Calculated properties

formula & system & method & remark & result \\
\hline
TiO2 anatase & (101) film at -3% biaxial strain, space group C2/m & DD-PBE0 on r2SCAN+rVV10 geometries & not checked against measurements & theoretical E_g 3.60 eV \\
wz-Al0.75Sc0.25N with a cation-site Y concentration of 8.33% & (0001) film at 0% biaxial strain, one quasi-random Al32Sc12Y4N48 cell, lowest unconstrained path found for polarization reversal in 48 formula units & HSE06 on r2SCAN+rVV10 geometries & - & theoretical E_g (at the transition state) 4.28 eV \\